crystal	space group	system	theory	share of κ_lat due to interband phonon tunnelling at 600 K (r2SCAN, Boltzmann equation, mass substitution on one element) [%]	r2SCAN BTE 4ph share of heat-carrying phonon scattering at T = 600 K with mass substitution on one element [%]	phonon MFP at 50% κL accumulation at 600 K from the r2SCAN BTE with the atomic mass of one element modified [nm]	lattice thermal conductivity along the a axis at 600 K from the Boltzmann transport equation in r2SCAN with the atomic mass of one element changed [W/(m K)]	κl,b (600 K, BTE, r2SCAN, mass substitution on one element) [W/(m K)]	c-axis lattice thermal conductivity at 600 K from the Boltzmann transport equation in r2SCAN with the atomic mass of one element altered [W/(m K)]
AcVO4	P2_1/c	temperature: 600, mass of: Ac, mass: 138.9	Boltzmann equation in r²SCAN, with Ac's mass set to 138.9	33.00	16.0	6.6	1.41	1.48	1.81